First-principles data

| formula | space group | system | method | remark | result | observed |
|---|---|---|---|---|---|---|
| cubic double perovskite Sr<sub>2</sub>AlSbO<sub>6</sub> | - | - | r²SCAN+rVV10 | - | density ρ 5.99 g/cm³; E<sub>hull</sub> (compound itself excluded from the hull) -53 meV/atom; cohesive energy of the solid 5.62 eV per atom | - |
| Sr4O3 | P4/nmm | - | PET-MAD, harmonic, on a structure that the potential relaxed and DFT didn't | - | lowest zone-center optical phonon frequency (MLIP, imaginary shown as negative) 14 1/cm; ω<sub>max</sub>(Γ) (MLIP, no LO-TO splitting) 439 1/cm; MLIP-predicted frequency of the softest cell-doubling mode (negative for an unstable mode) 4 1/cm; wavenumber of the largest imaginary mode from a machine-learned force field (written as negative, 0 if absent) 0 1/cm; maximum phonon frequency (machine-learning potential) 439 1/cm; ⟨ω<sub>ph</sub>⟩ (ML potential) 197 1/cm | - |
| NiBSb<sub>2</sub> | No. 65 | - | r²SCAN+rVV10 | - | magnetization M 0.00 μB/atom | - |
| Ba<sub>3</sub>Cd<sub>2</sub>Sc<sub>2</sub>P<sub>2</sub>O<sub>5</sub> | No. 139 | - | r²SCAN | - | calculated bandgap energy 1.74 eV | - |
| AuAl<sub>5</sub>Si<sub>4</sub> | No. 143 | - | r²SCAN | - | calculated bandgap energy 0.00 eV | - |
| Hf<sub>10</sub>Rh<sub>4</sub>Zn | No. 139 | - | r²SCAN | - | density ρ 13.35 g/cm³; E<sub>hull</sub> (compound itself excluded from the hull) -1 meV/atom; cohesive energy of the solid 6.35 eV per atom; density of states at the Fermi level 0.63 per eV per atom | - |
| VSe2 | Pa-3 | - | HSE06+D3 | - | cell volume per atom 19.4 Å3/atom | - |
| Pd<sub>3</sub>AgGe | No. 14 | - | r²SCAN | - | density ρ 10.59 g/cm³; E<sub>hull</sub> (compound itself excluded from the hull) 24 meV/atom; cohesive energy of the solid 4.15 eV per atom; density of states at the Fermi level 0.27 per eV per atom | - |
| BaAg<sub>2</sub>Se<sub>2</sub> | No. 141 | light: 405, lifetime: 1, gap: HSE06, bands: semilocal | HSE06, with r²SCAN's spin-orbit correction | - | calculated bandgap of the PV cell absorber 2.74 eV | - |
| CuHg | No. 221 | - | r²SCAN+rVV10 | - | density ρ 13.85 g/cm³; cohesive energy of the solid 2.28 eV per atom; density of states at the Fermi level 0.247 per eV per atom | - |
| Co<sub>3</sub>NiAlSi<sub>3</sub> (-121) | No. 1 | spin-paired calculation | r²SCAN | - | surface energy σ 2.28 J/m^2 | - |
| AuGaSiO5 | P2/m | - | r²SCAN | - | cell volume per atom 12.7 Å3/atom | - |
| LiHfPtAl | No. 216 | - | r²SCAN | - | cell volume per atom 15.5 Å3/atom | - |
| MgSc<sub>3</sub>GeN<sub>5</sub> | No. 6 | - | r²SCAN | - | cell volume per atom 11.5 Å3/atom | - |
| LiMgZnCoMn2O8 | Cmc21 | - | r²SCAN+U | - | formation energy -2.00 eV per atom | - |
| Cu<sub>5</sub>O<sub>4</sub> | No. 127 | - | r²SCAN+U | - | density ρ 6.38 g/cm³; E<sub>hull</sub> (compound itself excluded from the hull) 35 meV/atom | - |
| Cu5SeS4 | P-3m1 | - | r²SCAN+rVV10 | - | formation energy -0.26 eV per atom | - |
| ZrMnNi | Amm2 | (001) surface | r²SCAN | - | surface energy σ 2.09 J/m^2 | - |
| P<sub>2</sub>S<sub>5</sub> | No. 43 | - | r²SCAN+rVV10 | - | density ρ 2.07 g/cm³; E<sub>hull</sub> (compound itself excluded from the hull) 52 meV/atom; cohesive energy of the solid 3.37 eV per atom | P2S5 (triclinic, P-1): density = 2.03 g/cm³ |
| ZnRh2SnO6 | C2/m | - | r²SCAN+rVV10 | - | formation energy -1.36 eV per atom | - |
| Al<sub>2</sub>ZrN<sub>3</sub> | No. 186 | - | r²SCAN | - | density ρ 4.59 g/cm³; E<sub>hull</sub> (compound itself excluded from the hull) 301 meV/atom; cohesive energy of the solid 5.98 eV per atom; density of states at the Fermi level 0.25 per eV per atom | - |
| Na4Ba2Pb2Te3 | R-3m | - | optB86b-vdW | - | density ρ 5.01 g/cm³; E<sub>hull</sub> (compound itself excluded from the hull) 18 meV/atom; density of states at the Fermi level 0.06 per eV per atom | - |
| Ti<sub>2</sub>SnO<sub>5</sub> | No. 15 | - | r²SCAN+rVV10 | - | cell volume per atom 12.6 Å3/atom | - |
| LaRuF<sub>7</sub> | No. 19 | - | r²SCAN+rVV10 | - | calculated bandgap energy 0.72 eV | - |
| Zr2Nb2C3 | C2/m | (101) surface | r²SCAN | - | E<sub>vac</sub> − E<sub>F</sub> 3.64 eV | - |
| Ni(BF<sub>4</sub>)F<sub>2</sub> | No. 166 | - | r²SCAN+U | - | calculated bandgap energy 0.87 eV | - |
| Au<sub>2</sub>SnMoS<sub>6</sub> | No. 44 | - | r²SCAN+rVV10 | - | formation energy -0.11 eV per atom | - |
| andalusite (Al<sub>2</sub>SiO<sub>5</sub>) | - | - | diffusion Monte Carlo on cohesion (with LDA's fixed nodes) | - | DMC atomization energy per atom 6.48 eV per atom | - |
| Co2Au2Se5 | C2/m | - | r²SCAN+rVV10 | - | formation energy -0.15 eV per atom | - |
| Co6AgAl | R-3m | - | r²SCAN | - | bulk modulus B 171 GPa | - |
| Sr<sub>3</sub>Cr<sub>2</sub>O<sub>6</sub> | No. 139 | - | r²SCAN+U | the magnetic order is undecided | magnetization M 0.00 μB/atom | - |
| Fe<sub>2</sub>MoO<sub>6</sub> | No. 36 | - | r²SCAN+U, by a search for non-collinear orders | - | net magnetic moment (non-collinear calculation) 0.00 μB per formula unit | - |